At the r2SCAN+rVV10 level, CdTe(100) on a MgSe2(100) substrate shows an ideal work of separation (W_sep) of 0.573 J m-2, a shortest interatomic distance across the interface of 2.77 Å and an interfacial dipole shift of -0.332 eV.
According to r2SCAN+rVV10, Co2FeAl(100) on a LiCl(100) substrate (remark: this method failed a lab check: work of separation) has an ideal work of separation (W_sep) of 0.489 J m-2.
At the r2SCAN+rVV10 level, CaWO4(001) on a CaO(100) substrate shows an ideal work of separation (W_sep) of 0.556 J m-2, a shortest interatomic distance across the interface of 2.32 Å and an interfacial dipole shift of 1.80 eV.
According to r2SCAN+rVV10, Pt(100) on an orthorhombic CsPbBr3(010) substrate, coincidence cell 2 (remark: this method failed a lab check: work of separation) has an ideal work of separation (W_sep) of 1.14 J m-2.
At the r2SCAN+rVV10 level, Ta(110) on a RhSi(110) substrate shows an ideal work of separation (W_sep) of 4.30 J m-2, a shortest interatomic distance across the interface of 2.45 Å and a junction contact potential of -0.171 eV.
At the r2SCAN+rVV10 level, the TiO2-terminated BaTiO3(001)–Ir(001) interface (remark: this method failed a lab check: a work of adhesion's change between two substrates) shows a separation work of 1.88 J m-2, a work of adhesion (limited to the metal's work of cohesion) of 1.88 J m-2 and a wetting angle of 118 deg.
At the r2SCAN+rVV10 level, P-3m1 SiTe2(0001) on P63mc ZnO(0001)A (remark: this method failed a lab check: work of separation) shows an ideal work of separation (W_sep) of 0.758 J m-2.
According to r2SCAN+rVV10, Pt(111) on a La2O2S(0001) substrate, coincidence cell 3 (remark: this method failed a lab check: work of separation) has an ideal work of separation (W_sep) of 1.40 J m-2.
According to r2SCAN+rVV10, P63/mmc Ti2AlC(0001) on Pmc21 AlGaN2(010) [wurtzite (10-10)] (remark: this method failed a lab check: work of separation) has an ideal work of separation (W_sep) of 4.10 J m-2.
At the r2SCAN+rVV10 level, BaO(100) on a Bi2OS2(001) substrate shows an ideal work of separation (W_sep) of 0.627 J m-2, a shortest interatomic distance across the interface of 3.24 Å and an interfacial dipole shift of -1.68 eV.
According to r2SCAN+rVV10, rhombohedral LaAlO3(10-14) on a Si3Ge(112) [diamond structure (110)] substrate has an ideal work of separation (W_sep) of 2.08 J m-2, a shortest interatomic distance across the interface of 1.74 Å and an interfacial dipole shift of -2.56 eV.
According to r2SCAN+rVV10, c-BN(100) on a BaSrTi2O6(110) [perovskite (100)] substrate has an ideal work of separation (W_sep) of 3.03 J m-2, a shortest interatomic distance across the interface of 1.37 Å and an interfacial dipole shift of 0.0825 eV.